{"formula": "tetragonal CrFeRh4Ga2", "sg": "P4/mmm", "case": "Ir(Rh) center, substitution level 1/16", "xc": "r²SCAN+rVV10", "electronic density of states near the Fermi level (within about 0.4 eV) [states/eV per atom]": 0.450, "spin polarisation near the Fermi level [%]": 46.97, "net magnetic moment of the simulation cell (spin only) [μ_B]": 32.06, "max. atomic spin moment m_s [μ_B]": 3.454}
{"formula": "monoclinic La6SbBi5", "sg": "C2/m", "case": "As(Bi) center (site 1 of 3), substitution level 1/15", "xc": "LDA", "electronic density of states near the Fermi level (within about 0.4 eV) [states/eV per atom]": 0.198}
{"formula": "tetragonal Hf2TaNbC4", "sg": "I4/mmm", "xc": "HISS", "electronic density of states near the Fermi level (within about 0.4 eV) [states/eV per atom]": 0.207}
{"formula": "monoclinic Cu2GeSeTe2", "sg": "Cm", "case": "Zn(Cu) center, substitution level 1/12", "xc": "PBEsol", "electronic density of states near the Fermi level (within about 0.4 eV) [states/eV per atom]": 0.346}
{"formula": "hexagonal ZrTe", "sg": "P-6m2", "xc": "SG4", "electronic density of states near the Fermi level (within about 0.4 eV) [states/eV per atom]": 0.275}
{"formula": "tetragonal RuO2", "sg": "P42/mnm", "case": "Ge(Ru) center, substitution level 1/8", "xc": "optB88-vdW", "electronic density of states near the Fermi level (within about 0.4 eV) [states/eV per atom]": 0.655}
{"formula": "tetragonal Sc4AuGa3", "sg": "P4/mmm", "case": "neutral Au(Ga) center (site 2 of 2), supercell of 32 atoms", "xc": "OFR2", "electronic density of states near the Fermi level (within about 0.4 eV) [states/eV per atom]": 0.632}
{"formula": "cubic UNi4Zn", "sg": "F-43m, cubic", "case": "neutral antisite U on the Zn sublattice, 24-atom cell", "xc": "HSEsol", "electronic density of states near the Fermi level (within about 0.4 eV) [states/eV per atom]": 0.467, "spin polarisation near the Fermi level [%]": -5.01, "net magnetic moment of the simulation cell (spin only) [μ_B]": 13.31, "max. atomic spin moment m_s [μ_B]": 1.513}
{"formula": "B2 PdCu", "sg": "Pm-3m", "xc": "PBEsol", "electronic density of states near the Fermi level (within about 0.4 eV) [states/eV per atom]": 1.123}
{"formula": "Heusler TiPd2Sn", "sg": "Fm-3m", "case": "Ag substituting for Pd, 1 in 16", "xc": "HSE06", "electronic density of states near the Fermi level (within about 0.4 eV) [states/eV per atom]": 0.411}
{"formula": "Pt4SSe4Te3", "sg": "P1", "case": "Fe substituting for Pt (next to 1 S, 1 Se and 4 Te), 1 in 8", "xc": "rVV10", "electronic density of states near the Fermi level (within about 0.4 eV) [states/eV per atom]": 0.392, "spin polarisation near the Fermi level [%]": -18.26, "net magnetic moment of the simulation cell (spin only) [μ_B]": 1.067, "max. atomic spin moment m_s [μ_B]": 1.059}
{"formula": "rock-salt YbAs", "xc": "HSE12s", "electronic density of states near the Fermi level (within about 0.4 eV) [states/eV per atom]": 0.911}
{"formula": "tetragonal Ca2TiRh4As3", "sg": "P-4m2", "case": "Pb(As) center (4-fold site), substitution level 1/9", "xc": "r2SCAN", "electronic density of states near the Fermi level (within about 0.4 eV) [states/eV per atom]": 0.612}
{"formula": "triclinic Y3RhSi3", "sg": "P-1", "case": "neutral V(Si) center (next to 3 Rh, 1 Si and 5 Y), supercell of 28 atoms", "xc": "r²SCAN+SOC", "electronic density of states near the Fermi level (within about 0.4 eV) [states/eV per atom]": 0.554}
{"formula": "tetragonal Y2MnPt3Al4", "sg": "P-4m2", "case": "neutral Mn(Pt) center (4-fold site), supercell of 30 atoms", "xc": "r2SCAN", "electronic density of states near the Fermi level (within about 0.4 eV) [states/eV per atom]": 0.580, "spin polarisation near the Fermi level [%]": -2.23, "net magnetic moment of the simulation cell (spin only) [μ_B]": 14.02, "max. atomic spin moment m_s [μ_B]": 3.772}
{"formula": "tetragonal ordered SrMg0.5Zn0.5", "sg": "P4/mmm", "xc": "HSE06", "electronic density of states near the Fermi level (within about 0.4 eV) [states/eV per atom]": 0.704, "Hill shear modulus [GPa]": 13.87, "polycrystalline Young's modulus (Hill) [GPa]": 34.23, "elastic modulus C11 [GPa]": 35.97, "elastic modulus C12 [GPa]": 12.93, "elastic modulus C13 [GPa]": 16.84}